Simulation summary

BaAl2AuZn [I4mm, tetragonal] by r2SCAN meta-GGA → 300 K lattice-scattering resistivity in the basal plane 36.83 μΩ-cm, c-axis ρ_e-ph at 300 K 58.20 μΩ-cm, λ_ep 0.903, electron mean free path (EMFP) at 300 K 4.015 nm
Ag3ScCl6 [R-3, rhombohedral] by r2SCAN meta-GGA → calculated energy band gap 3.1 eV
Al3AsSb2 [P63mc, hexagonal] by DFT (PBEsol) (remark: without LO-TO splitting) → top zone-centre optical mode 360 cm⁻¹
ScRhAu2 [P4/mmm, tetragonal] by BEEF-vdW → lowest Γ-point phonon frequency excluding acoustic modes (imaginary reported as negative) 85.98 cm⁻¹
MgTi2O4 spinel [Fd-3m, cubic], +2% uniaxial deformation along [001], cell otherwise fixed by DFT (PBEsol) (remark: without LO-TO splitting) → top zone-centre optical mode 627 cm⁻¹
GaAl2N3 [Imm2, orthorhombic], biaxially strained by +2% in the (001) plane by r2SCAN meta-GGA → longest N bond length in the first coordination shell 1.974 Å, out-of-plane strain normal to (001) -2.211 %
CrMn2Pd [Fm-3m, cubic] by r²SCAN+rVV10 → density of states within about 0.2 eV of the Fermi energy 0.782 states/eV per atom, average Fermi velocity 2.478 10⁵ m/s, spin polarization near E_F -5.42 %, largest atomic spin magnetic moment 4.049 Bohr magnetons
IrAg7 [Fm-3m, cubic], biaxially strained by +3% in the (001) plane by WC → density of states within about 0.2 eV of the Fermi energy 0.405 states/eV per atom